Simulation summary

Lu$_{2}$TlF$_{7}$ (space group Cmmm, No. 65), (100) surface, thickness t = 6.9 Å; HSE06; electron affinity χ: 2.14 eV
Sc$_{2}$Ru$_{3}$Al (space group Cmmm, No. 65), (100) surface, thickness t = 6.5 Å; PBEsol (remark: doubtful); average DOS within approximately ±0.2 eV of the Fermi level: 1.113 states/eV per atom
UPAs (space group P4/nmm, No. 129), (100) surface, thickness t = 9.5 Å; r²SCAN; work function: 3.94 eV
NbInS$_{2}$, (11-20) film, ~8 Å thick, outermost Nb replaced by V; r²SCAN; net spin moment: 0.15 μB/atom
ordered In$_{0.875}$Al$_{0.125}$N (space group P3m1, No. 156), $\mathrm{O_{i}}^{×}$ defect, 48-atom cell, μ$_{i}$ = μ$_{i}$(pure element); MS-PBEl (remark: doubtful: it includes the strain energy of another functional's geometry); E$_{f}$: -0.87 eV
TaS2 (space group R-3m); r2SCAN+D3(BJ); average DOS within approximately ±0.4 eV of the Fermi level: 0.450 states/eV per atom
Mg2Cd6TeSSe6 (space group P1); PBEsol; mean atomic volume: 28.0 Å^3/atom
Zr4SnPN2 (space group P-6m2), neutral Sn vacancy, 32-atom cell, from the pure elements; HSE06 (remark: doubtful: it includes the strain energy of another functional's geometry); E$_{f}$: 2.28 eV
Zr2Pt2SSe7 (space group P3m1), Bi substituting for Se (site 3 of 7), 1 in 21; HSE06+D3(BJ); ΔE$_{sub}$: 2.84 eV
Sc$_{3}$In$_{5}$ (space group Cmmm, No. 65), $\mathrm{Sc_{In}}^{×}$ defect (site 3 of 3), 32-atom host supercell, Sc-rich regime; PBEsol; E$_{f}$: -0.29 eV
Be2ZnCdSTe3 (space group C2); PBE0 (remark: doubtful: it includes the strain energy of another functional's geometry); mixing energy relative to Be$_{2}$Cd$_{2}$STe$_{3}$ and Be$_{2}$Zn$_{2}$STe$_{3}$ in the Pmm2 structure: 4.847 meV per atom
YAgOSe (space group R$\bar{3}$m, No. 166), (11$\bar{2}$0) surface, thickness t = 3.9 Å; PBEsol; electron affinity χ: 3.87 eV
NbW2Ge2Si4 (space group I4mm), (110) surface, 4.6 Å film; HSE06; average DOS within approximately ±0.2 eV of the Fermi level: 0.416 states/eV per atom
MgZnGeO$_{4}$ (space group Imma, No. 74); HSE06; m$_{e}$*: 0.30 m0
AuSnInSe$_{3}$ (space group Cmcm, No. 63); GAM; orientationally averaged effective hole mass (harmonic average): 0.390 m0
CrMnIrSi (space group F-43m), (110) surface, 4.1 Å film; r²SCAN; net spin moment: 2.10 μB/atom
cesium dibromoiodate(I) (CsIBr$_{2}$) (space group R$\bar{3}$m, No. 166), (10$\bar{1}$0) surface, thickness t = 7.4 Å; r²SCAN; electron affinity χ: 4.06 eV
ScZrIn (space group P63/mmc), (10-10) surface, 17.3 Å film; vdW-DF2 (remark: doubtful: the cells may differ in a second way, such as a distortion that only some of them made, so their differences needn't come from the stated change); average DOS within approximately ±0.2 eV of the Fermi level: 1.194 states/eV per atom
W$_{2}$RuAl$_{5}$ (space group P4/mmm, No. 123), $\mathrm{Ga_{Al}}$ defect (next to 8 Al and 4 W), substituted fraction x = 1/20; HSE06; average DOS within approximately ±0.4 eV of the Fermi level: 0.415 states/eV per atom
CaCoNiSi$_{2}$ (space group I$\bar{4}$m2, No. 119), (100) surface, thickness t = 3.9 Å; rMS-RPBEl (remark: doubtful: it includes the strain energy of another functional's geometry); surface energy per unit area: 1.53 J/m^2
BaAgSn (space group P4/nmm, No. 129), $\mathrm{Ag_{Sn}}^{×}$ defect, 24 atoms/cell; r²SCAN; average DOS within approximately ±0.4 eV of the Fermi level: 0.540 states/eV per atom
CsClF$_{2}$ (space group C2/m, No. 12); HSE06; theoretical maximum gap around the Fermi energy: 5.574 eV; theoretical occupied-unoccupied gap: 5.574 eV
Mg$_{2}$GeSe$_{4}$ (space group I$\bar{4}$2m, No. 121); r²SCAN; formation energy from the elements: -0.95 eV atom⁻¹
Sr$_{2}$Bi$_{2}$O$_{5}$ (space group P2$_{1}$/c, No. 14), $\mathrm{Cd_{Bi}}$ defect, substituted fraction x = 1/8; MS1 (remark: doubtful: it includes the strain energy of another functional's geometry); ΔE$_{sub}$: 2.01 eV
Nb$_{9}$Pd$_{25}$Ge$_{2}$ (space group Immm, No. 71), middle dopant pair; r²SCAN; average DOS within approximately ±0.4 eV of the Fermi level: 0.492 states/eV per atom; defect–defect interaction energy (negative if attractive): 0.075 eV
W$_{6}$Ag (space group R$\bar{3}$, No. 148), (10$\bar{1}$0) surface, thickness t = 3.4 Å; EAM (force field); surface energy per unit area: 2.26 J/m^2
CaMgAg$_{3}$AuIn$_{2}$ (space group Cm, No. 8); r²SCAN; theoretical band-gap energy: 0.00 eV
V2TaNbO8 (space group Immm); PBEsol+DMFT; largest lasting magnetic moment of any d shell in the paramagnetic regime: 1.942 Bohr magnetons; largest instantaneous d-shell magnetic moment: 2.154 Bohr magnetons
Sc$_{4}$ZrTi$_{6}$Mn$_{5}$P$_{8}$ (space group Cmm2, No. 35); r2SCAN+rVV10 (remark: doubtful); average DOS within approximately ±0.4 eV of the Fermi level: 0.553 states/eV per atom; spin polarization ratio near the Fermi energy: 13.42 %; maximum local spin moment: 3.875 Bohr magnetons
SrCaNb2O6 (space group I-42m); MACE-MPA-0 (machine-learned potential) (remark: without LO-TO splitting); top zone-centre optical mode: 656 cm⁻¹
ScTiIrNi (space group F-43m), (110) surface, 8.8 Å film; LDA (remark: doubtful: it includes the strain energy of another functional's geometry); surface energy per unit area: 1.95 J/m^2
Zr$_{3}$Co$_{2}$PdAl$_{3}$ (space group P31m, No. 157), $\mathrm{Al_{Co}}^{×}$ defect, 27-atom cell, μ$_{i}$ = μ$_{i}$(pure element); r²SCAN; E$_{f}$: -0.07 eV